Within r2SCAN, the complex formed by a germanium dopant on a gallium site and the hydrogen interstitial (Ge_Ga–H_i) in wurtzite GaN (space group P63mc) (total spin moment of 0 μB in the +2 charge state and 1 μB in the +1 charge state, with a metastable structure in the +2 charge state) (remark: one charge is never the lowest (negative U); the pair isn't bound at some charges; from an extrapolated curve; such barriers missed their lab check, and real ones can be far lower) is found to have a classical electron trapping barrier from configuration-coordinate potential energy curves, defect charge +2 before capture of 0.14 eV, a Marcus activation energy for electron capture by the defect in charge state +2 of 0.07 eV and a Marcus-theory energy barrier to hole capture, initial charge +1 of 0.01 eV.
The carbon interstitial (C_i) in monoclinic HfO2 (space group P21/c) (total spin moment of 0 μB in the 0 charge state and 1 μB in the -1 charge state, with a metastable structure in the -1 charge state) was studied in HSE06 (remark: one charge is never the lowest (negative U); the host also self-traps holes; such barriers missed their lab check, and real ones can be far lower), where its hole capture barrier Eb (classical, CCD, initial charge state q = -1) equals 1.21 eV.
A vacant nitrogen site (Va_N) in wurtzite AlN (spin-polarized, total moment 1 μB at charge state 0 and 0 μB at charge state -1) was studied in HISS (remark: the spin is unsure; such barriers missed their lab check, and real ones can be far lower), where its classical electron trapping barrier from configuration-coordinate potential energy curves, defect charge 0 before capture equals 0.03 eV and its Marcus activation energy for electron capture by the defect in charge state 0 equals 0.03 eV.
O on N's site in beta-Si3N4 (space group P63/m) (on the N site with 3 Si neighbours at a mean 1.74 Å, net spin 1 μB at charge -2 and 0 μB at charge -3, in a metastable form at charge -2) was studied in HSE06 (remark: it has rearranged away from the named sites; one charge is never the lowest (negative U); such barriers missed their lab check, and real ones can be far lower), where its classical electron trapping barrier from configuration-coordinate potential energy curves, defect charge -2 before capture equals 0.40 eV, its Marcus activation energy for electron capture by the defect in charge state -2 equals 0.39 eV and its Marcus-theory energy barrier to hole capture, initial charge -3 equals 1.90 eV.
The complex formed by substitutional gold and substitutional carbon (Au_Si–C_Si) in diamond cubic Si (space group Fd-3m) (spin-polarized, total moment 1 μB at charge state 0 and 2 μB at charge state -1) was studied in DD-r²SCAN (remark: the spin is unsure; such barriers missed their lab check, and real ones can be far lower), where its classical electron trapping barrier from configuration-coordinate potential energy curves, defect charge 0 before capture equals 0.47 eV, its Marcus activation energy for electron capture by the defect in charge state 0 equals 0.52 eV and its Marcus-theory energy barrier to hole capture, initial charge -1 equals 0.52 eV.
Within r2SCAN, a vacancy of O next to a vacancy of O in wurtzite ZnO (space group P63mc) (net spin 1 μB at charge +1 and 0 μB at charge 0) (remark: one charge is never the lowest (negative U); the pair isn't bound at some charges; such barriers missed their lab check, and real ones can be far lower) is found to have a classical electron trapping barrier from configuration-coordinate potential energy curves, defect charge +1 before capture of 0.02 eV, a Marcus activation energy for electron capture by the defect in charge state +1 of 0.01 eV, a hole capture barrier Eb (classical, CCD, initial charge state q = 0) of 0.02 eV and a Marcus-theory energy barrier to hole capture, initial charge 0 of 0.02 eV.
Within HSE06, a lithium dopant on a zirconium site (Li_Zr) in monoclinic ZrO2 (spin-polarized, total moment 1 μB at charge state 0 and 0 μB at charge state -1) (remark: the host also self-traps holes; from an extrapolated curve; such barriers missed their lab check, and real ones can be far lower) is found to have a hole capture barrier Eb (classical, CCD, initial charge state q = -1) of 0.01 eV.
A platinum dopant on a silicon site (Pt_Si) in zinc-blende SiGe (atomically ordered alloy, net magnetization 1 μB/cell (q = +1), 2 μB/cell (q = 0)) was studied in HSE06 (remark: the same atoms are lower as another defect; the spin is unsure; from an extrapolated curve; such barriers missed their lab check, and real ones can be far lower), where its classical electron trapping barrier from configuration-coordinate potential energy curves, defect charge +1 before capture equals 0.98 eV and its hole capture barrier Eb (classical, CCD, initial charge state q = 0) equals 0.16 eV.
An arsenic dopant on an oxygen site (As_O) in beta-Ga2O3 (space group C2/m) (at the O site with 3 Ga neighbors (average distance 1.91 Å), spin moment 1 μB in the +2 charge state and 0 μB in the +1 charge state, with the +1 charge state in a metastable structure) was studied in HSE06 (remark: one charge is never the lowest (negative U); such barriers missed their lab check, and real ones can be far lower), where its classical electron trapping barrier from configuration-coordinate potential energy curves, defect charge +2 before capture equals 0.19 eV and its Marcus activation energy for electron capture by the defect in charge state +2 equals 0.19 eV.
Within DD-r²SCAN, the complex formed by substitutional gallium and a single vacancy (Ga_Ge–Va_Ge) in α-Ge (spin-polarized, total moment 1 μB at charge state -2 and 0 μB at charge state -3) (remark: depends on the cell's size; such barriers missed their lab check, and real ones can be far lower) is found to have a classical electron trapping barrier from configuration-coordinate potential energy curves, defect charge -2 before capture of 0.01 eV and a Marcus activation energy for electron capture by the defect in charge state -2 of 0.03 eV.
A vacant indium site (Va_In) in Ga1 In1 O4 Zn1 (space group P2/m) (with an ordered cation distribution, In sublattice site surrounded by 6 O at 2.19 Å on average, net spin moment 2 μB when the charge is -1 and 1 μB when it is -2) was studied in HISS (remark: one charge is never the lowest (negative U); such barriers missed their lab check, and real ones can be far lower), where its classical electron trapping barrier from configuration-coordinate potential energy curves, defect charge -1 before capture equals 0.11 eV, its Marcus activation energy for electron capture by the defect in charge state -1 equals 0.13 eV and its Marcus-theory energy barrier to hole capture, initial charge -2 equals 0.06 eV.
Within HSE06, an iridium dopant on a silicon site (Ir_Si) in α-quartz SiO2 (space group P3221) (total spin moment of 0 μB in the +1 charge state and 1 μB in the 0 charge state, with a metastable structure in the 0 charge state) (remark: such barriers missed their lab check, and real ones can be far lower) is found to have a hole capture barrier Eb (classical, CCD, initial charge state q = 0) of 0.50 eV and a Marcus-theory energy barrier to hole capture, initial charge 0 of 0.23 eV.
Within DD-r²SCAN, Ga on Hf's site in HfZrO4 (space group Pc) (net spin 2 μB at charge +1 and 1 μB at charge 0, in a metastable form at charge +1) (remark: the same atoms are lower as another defect; the host also self-traps holes; from an extrapolated curve; such barriers missed their lab check, and real ones can be far lower) is found to have a hole capture barrier Eb (classical, CCD, initial charge state q = 0) of 0.02 eV and a Marcus-theory energy barrier to hole capture, initial charge 0 of 0.02 eV.
Within HISS, interstitial C in α-Al2O3 (space group R-3c) (net spin 0 μB at charge +2 and 1 μB at charge +1, in a metastable form at charge +2) (remark: the same atoms are lower as another defect; one charge is never the lowest (negative U); from an extrapolated curve; such barriers missed their lab check, and real ones can be far lower) is found to have a classical electron trapping barrier from configuration-coordinate potential energy curves, defect charge +2 before capture of 0.04 eV.
A vanadium dopant on an indium site in c-In2O3 (In site in a shell of 6 O, mean radius 2.19 Å, charge states +1 and 0 with net moments of 1 μB and 2 μB respectively) was studied in r2SCAN (remark: one charge would lose its carrier to a band; such barriers missed their lab check, and real ones can be far lower), where its classical electron trapping barrier from configuration-coordinate potential energy curves, defect charge +1 before capture equals 0.39 eV.
A vacant oxygen site (Va_O) in hexagonal La2O3 (space group P-3m1) (at the O site with 4 La neighbors (average distance 2.39 Å), spin moment 1 μB in the -1 charge state and 2 μB in the -2 charge state, with the -1 charge state in a metastable structure) was studied in HSE06 (remark: one charge is never the lowest (negative U); the spin is unsure; such barriers missed their lab check, and real ones can be far lower), where its classical electron trapping barrier from configuration-coordinate potential energy curves, defect charge -1 before capture equals 0.04 eV and its Marcus activation energy for electron capture by the defect in charge state -1 equals 0.03 eV.